Simulation summary

| formula | case | functional | remark | ⟨ICOHP⟩ of intact Mo–Mo back bonds, before modification, surface Mo sites taking up 1 added N [eV] | average back-bond ICOHP to Mo after surface modification (unbroken bonds, surface Mo with 1 added N) [eV] |
|---|---|---|---|---|---|
| initially bare Mo(110), after adsorbing 10.7 N per nm² | 0.84 nm² cell | r2SCAN+rVV10 | a rebuilt layer, which a real surface needn't reach; from a provisional projection | -2.08 | -1.82 |